formula	system	method	remark	result
In-Ga-Zn oxide (amorphous, 1:1:2 metal atomic ratio)	Ga atom (bonded to 4 O at 1.82 to 1.88 Å), non-defective cell, melt-quench realization 8	r2SCAN with semicore states	such values missed their lab check; a learned potential made the glass	⁷¹Ga quadrupolar coupling constant C_Q -18.8 MHz
α-cristobalite SiO₂ (101) with silanol number α_OH = 4.9 nm⁻² (single silanols)	surface O atom (bonded to H and Si, and to Ga of the adsorbate; donating an H bond to O; 0.1 Å below the adsorbate-free surface's top heavy atom) beside the adsorbed product of the step O-GaCl2* + H → O-GaCl* + HCl (earlier: GaCl3 monomer binds at O-H and loses Cl as HCl), coverage 0.61 × 10¹⁴ cm⁻²	HSE06 ΔSCF on r2SCAN+rVV10 geometries	its lab check passed, but had no case like this; the product may have lower forms	O 1s core-level binding energy (CLBE, from the surface's pre-adsorption vacuum level, aligned to one measured peak) 539.43 eV; O 1s BE shift from the substrate signal 1.48 eV
amorphous In-Zn oxide (In:Zn = 1:2)	O atom (bonded to 2 In and 2 Zn at 1.93 to 2.30 Å) (the higher in coupling of 2 such), defect-free, quenched sample 4	LAK on r2SCAN geometries	such values missed their lab check; a learned potential made the glass	¹⁷O C_Q 3.28 MHz
sapphire (Al₂O₃)	Ag on the Al site, charge 0, spin 1, about C3 symmetry, nucleus: O with 3 Al at 1.84 to 1.99 Å and 1 Ag at 2.13 Å, 2.13 Å from the atom with the most spin, mean of 3 alike	r2SCAN on HSE06 geometries	in a test radical the isotropic part was over 25% off the all-electron value	isotropic ¹⁷O HFCC -31.9 MHz; anisotropic ¹⁷O hyperfine coupling constant b (A∥ = a + 2b) -16.2 MHz
adsorbed Au monomer on compressively strained Ti(0001) (3%, biaxial)	-	PBEsol	not checked against measurements; the program warned about an electronic state; the clean slab's structure differs between functionals	hopping barrier along the easiest diffusion direction 0.092 eV
dissociation of adsorbed SiH₃Cl into adsorbed SiH₂Cl and adsorbed H on Si-terminated MnP-type RhSi(011) (axes b < a < c) precovered with 12.6 Si atoms/nm²	surface cell area 1.58 nm²	harmonic transition-state theory on RPBE//rev-vdW-DF2	the search may have missed a lower arrangement of the layer; the reactant is unbound in this method, so this means little	log10 k_fwd (s⁻¹) at 200 °C 7.7; log10 k_fwd (s⁻¹) at 300 °C 8.4; log10 k_fwd (s⁻¹) at 400 °C 8.8
a-InGaZnO₄ (6.9 OH/nm²)	band of the symmetric Si-Cl stretch of Cl bonded to Si (mixed with the Si-Si stretch of Si bonded to three Cl and Si; the highest in wavenumber of 3 such; one mode per cell) at the reacting site before the step O-Si(SiCl3)Cl2* + H2O → O-Si(SiCl3)Cl(OH)* + HCl (earlier: Si2Cl6 binds at O-H and loses Cl as HCl; SiCl3 = trichlorosilyl), cell area 1.2 nm²	rev-vdW-DF2	such values missed their lab check in r2SCAN+rVV10; one small patch, and a learned potential made the glass	harm. freq. 586 cm-1
GaAlAs₂ (P-4m2) doped with sulfur to 6.8×10²⁰ cm⁻³ (3.12% of the arsenic sites)	ordered-alloy model without spin-orbit coupling, periodic arrangement of neutral dopant atoms, undoped bulk r2SCAN cell dimensions	r2SCAN	not checked against measurements; the sampled k-points may miss some valleys	Fermi level relative to the conduction band minimum of the undoped host at the same electron concentration with a jellium background 0.434 eV
c-In₂O₃	complex formed by N on the O site and Zr on the In site, charge 0, C1 symmetry, local vibrational mode: the only one	RPBE at r2SCAN's lattice	its lab check passed, but had no case like this	harm. freq. 707 cm-1
amorphous In-Zn-O with In:Zn = 1:1	In atom (bonded to 5 O; to 6 O without the defect; 3.63 Å from the defect) at an O vacancy holding one H (charge +1; as H on metal; the missing O was bonded to 1 In and 3 Zn; nearest metals Zn at 2.0 Å, In at 2.2 Å, Zn at 2.3 Å, In at 3.0 Å and Zn at 3.1 Å)	r2SCAN	such values missed their lab check, which had only other elements; a learned potential made the glass; includes a lasting rearrangement of the glass	¹¹⁵In quadrupolar coupling constant C_Q 356 MHz; electric field gradient asymmetry parameter 0.09
clean Rh(111)	surface Rh atom (bonded to 9 Rh, and to Cl and Mo of the adsorbate; 0.2 Å above the adsorbate-free surface's top heavy atom; one of 2 alike) beside intact adsorbed MoCl5, coverage 1.01 × 10¹⁴ cm⁻²	RPBE ΔSCF on r2SCAN+rVV10 geometries	its lab check passed, but had no case like this; includes a rearrangement of the slab	Rh 3d5/2 core-level binding energy relative to E_F (calibrated against one experimental peak) 307.05 eV; Rh 3d5/2 BE shift from the substrate signal -0.17 eV
a single Si adatom on Cu(110)	-	PBEsol	the same calculation in r2SCAN+rVV10 missed its lab check on barriers	hopping barrier along the easiest diffusion direction 0.332 eV; hopping diffusion barrier E_hop along the next-easiest direction after the easiest 1.640 eV; adatom–surface atom exchange barrier, E_ex 0.321 eV